Calculated properties

indium gallium zinc oxide (InGaZnO4) (P2/m), O-site N complexed with a Zn-on-Ga antisite defect (N_O–Zn_Ga), cation-ordered model, O sublattice site surrounded by 1 Ga + 3 In at 2.15 Å on average, spin moment 1 μB at charge +3 and 2 μB at charge +2, higher-energy local minimum at charge +2 / HISS (remark: it has rearranged away from the named sites; an unsure charge correction; such barriers missed their lab check, and real ones can be far lower) / classical capture barrier from the configuration-coordinate curves (hole capture at charge +2) 1.12 eV
the reaction Ru(dmbd)(CO)3* → Ru(dmbd)(CO)2* + CO* on Ru(10-15) precovered with 5.9 O per nm², 1.69 nm² cell, dmbd: 2,3-dimethylbutadiene / harmonic transition-state theory on rev-vdW-DF2 (remark: this method missed its lab check on clean surfaces' barriers; the search may have missed a lower arrangement of the layer; may be too fast, as any rise to the separated fragments isn't counted) / log10 of the forward rate constant in s⁻¹ (200 °C) 11.9 / log10 of the forward rate constant in s⁻¹ (300 °C) 12.1 / log10 of the forward rate constant in s⁻¹ (400 °C) 12.3 / log10 of the reaction probability per collision from the gas (300 °C, if the layer doesn't block it) 0.0
chlorinated m-HfO2(-111) with 9.2 Cl/nm², reaction Hf* + CNCH3(g) → Hf(CNCH3)* at a top Hf atom (originally bonded to 4 O and 3 Cl), cell area 1.31 nm² / rev-vdW-DF2//r²SCAN+rVV10 (remark: not checked against measurements; includes the strain of a crowded layer; may include a rearrangement of the surface) / reaction energy of the ligand's uptake -1.71 eV
magnesium oxide (MgO) (Fm-3m), Mg-site Li complexed with Mg-site Li (Li_Mg–Li_Mg), minimum-energy configuration at every charge state / HSE (remark: the supercell may bias an open shell's anisotropy; not checked against measurements) / change in formation energy at a hydrostatic volume change of -1.5% (charge 0) 14 meV / change in formation energy at a hydrostatic volume change of +1.5% (charge 0) -22 meV / change in formation energy at -2% biaxial strain in the (001) plane in the most favourable orientation (charge 0) -33 meV / change in formation energy at +2% biaxial strain in the (001) plane in the most favourable orientation (charge 0) -112 meV / change in formation energy at -1% strain under uniaxial stress along [110] in the most favourable orientation (charge 0) -38 meV / change in formation energy at +1% strain under uniaxial stress along [110] in the most favourable orientation (charge 0) -77 meV
zinc-blende BP (F-43m), Sc on B's site / r²SCAN with HSE06 band edges (remark: less sure for a partly filled d or f shell) / transition level above valence band (+1/0) 0.60 eV / transition level below conduction band (+1/0) 1.36 eV
the transition state of the gas-phase ligand exchange Sc(MeCp)3 + AlCl3 → Sc(MeCp)2Cl + Al(MeCp)Cl2, singlet path, step 1 of 2 / ωB97X-D3(BJ) / magnitude of the imaginary frequency 47 cm-1 / total Hirshfeld charge on the first reactant's atoms 0.40 e
IrH(PF3)4 adsorbed on Ir(111) already carrying 3.7 N adatoms per square nanometre, A = 1.61 nm² / rev-vdW-DF2 (remark: this method missed its lab check on clean surfaces; an adsorbed state may be short-lived) / adsorption energy (negative if bound) -0.67 eV / change in adsorption energy from the clean surface (positive if weaker) -0.01 eV
gaseous AsFBr, name: bromofluoroarsenic / G0W0@ωB97X-D3(BJ)//ωB97X-D3(BJ) (remark: not checked against measurements) / binding energy of occupied level 1 (counted from the highest, with levels of like energy grouped) 8.9 eV / binding energy of occupied level 2 (counted from the highest, with levels of like energy grouped) 11.3 eV / binding energy of occupied level 3 (counted from the highest, with levels of like energy grouped) 11.4 eV / binding energy of occupied level 4 (counted from the highest, with levels of like energy grouped) 11.8 eV / binding energy of occupied level 5 (counted from the highest, with levels of like energy grouped) 12.0 eV / binding energy of occupied level 6 (counted from the highest, with levels of like energy grouped) 12.1 eV
bare GaN(10-10), reaction B(C2H5)3(g) → B(C2H5)2* + C2H5* (dissociative adsorption; B(C2H5)2 goes to the N atom and C2H5 to the Ga atom) at two top atoms that face each other across a trough (bare Ga and bare N), surface supercell of 1.32 nm² / r²SCAN+rVV10 / B-N distance at the transition state (a bond that the reaction forms) 1.59 Å / C-Ga distance at the transition state (a bond that the reaction forms) 2.19 Å / B-C distance at the transition state (a bond that the reaction breaks) 2.00 Å / lower bound on the transition state's imaginary frequency 355 cm-1
an O vacancy near the interface of Al2O3 on As-terminated In0.5Ga0.5As(001), 5.2 Å into the amorphous Al2O3 from interface 1, the upper As-terminated (001) face of In0.5Ga0.5As against Al2O3, at a site bonded to 3 Al, Fermi level at the VBM of In0.5Ga0.5As, against O2 molecules / r²SCAN (remark: one site in one model; not converged with the cell's size; a lower structure may be missing; not checked against measurements) / formation energy (charge +2) 5.34 eV
first intermediate in the aqueous cleavage of the Si-Si bond of SiF-Si at a corner of a ten-atom cage cut from silicon and capped with H, as on a (111) face (a cluster model of silicon) by water (helped by NH3), 3 further explicit waters, etchant at 1 mol/L, associative path; at this point: adduct / ωB97M-V/SMD//B3LYP-D4 / Si-Si Wiberg bond order (bond to the leaving group) 0.91 / intrinsic atomic orbital charge on the central Si 0.82 e / intrinsic atomic orbital charge on the leaving Si 0.14 e / Si-O Wiberg bond order (new bond) 0.68
α-cristobalite SiO2(101) surface with 4.9 single silanol groups per nm², band of the Si-O stretch of O bonded to Ru and Si (one mode per cell) at the reacting site before the step O-Ru(EtCp)* + N2H4 → O-Ru(NHNH2)* + EtCpH (earlier: Ru(EtCp)(dmpd) binds at O-H and loses dmpd as Hdmpd; dmpd = 2,4-dimethylpentadienyl), simulation cell of 1.6 nm² / GGA-PBEsol (remark: not checked against measurements; another conformer than in r2SCAN+rVV10) / infrared intensity (per cell, field normal to the surface) 100 km/mol